We ran r2SCAN+U on MnCoLa2O6 [R-3, no. 148] and found that its formation energy is -2.84 eV per atom.

We ran r²SCAN on the Heusler InAu2Sc(1 0 0) surface (top layer half a layer of Au, then ScIn) and found that its work function is 4.37 eV.

When a F interstitial paired with a substitutional C atom in Si is calculated with r²SCAN, the binding energy (positive if they attract) (C_Si(0) + F_i(+1) → C_Si–F_i(+1)) is 0.43 eV and the binding energy (positive if they attract) (C_Si(0) + F_i(-1) → C_Si–F_i(-1)) is 0.33 eV.

We ran r²SCAN on the ordered ZnSn0.5Si0.5As2(1 1 0) surface [I-4, no. 82] (top layer As, then ZnSi, from the bulk band edges) and found that its electron affinity is 4.30 eV.

We ran r²SCAN on the (11-20) surface of Zn2SeS [P3m1] (ending in Zn2SeS over Zn2SeS) and found that its tensile surface stress averaged over directions is 0.2 N/m.

We ran r²SCAN on a neutral Pt vacancy in PtGe2 [Pnnm, no. 58] (Pt-rich) and found that its unrelaxed formation energy is 3.11 eV and its change of net moment is 0.0 μB.

We ran r²SCAN on the Cr2MnAg2Se6(1 3 -1) surface [C2/m, no. 12] (top layer AgSe3, then MnCr2) and found that its work function is 5.49 eV.

When Sn on the In site in ordered AgInTe1.5S0.5 [C2, no. 5] is calculated with r2SCAN+rVV10 with HSE06 band edges, the unpaired electrons (charge +1) is 0.00, the unpaired electrons (charge 0) is 1 and the unpaired electrons (charge -1) is 0.00.